Calculated properties

- Ca₂BiCl [R3̄m, rhombohedral], gap: own, wavelength: 2000, thickness: 500: r2SCAN+rVV10 refractive-index anisotropy at 2000 nm 0.084